Calculated properties

We ran HSE06 on an O vacancy with added F near the interface of amorphous HfO2 on amorphous InGaZnO4 (1.1 Å into the amorphous HfO2 from interface 1) (remark: one site in one model; a nearby site is lower; a lower state of another sort isn't counted; a lower structure may be missing; includes a wider rearrangement of the stack; not checked against measurements) and found that its binding energy (positive if bound) relative to interstitial F 5.5 Å into the amorphous HfO$_{2}$, Fermi level at the VBM of amorphous InGaZnO$_{4}$ is 3.09 eV and its F dissociation energy to interstitial F 5.5 Å into a-HfO$_{2}$, E$_{F}$ at mid-gap of a-InGaZnO$_{4}$ is 3.09 eV.